Calculated properties

* the gas-phase silylation YCl3 + Si2Cl6 → Y(SiCl3)Cl2 + SiCl4: ωB97X-D3(BJ) (remark: a species has a lower isomer; an atom bridges the metal and another atom in the product) distance between the newly bonded Y and Si atoms in the first product 2.80 angstrom, Mayer bond order (MBO) of the newly formed Y–Si bond in the first product 0.58, Hirshfeld stockholder charge on the first product's yttrium atom 0.68 e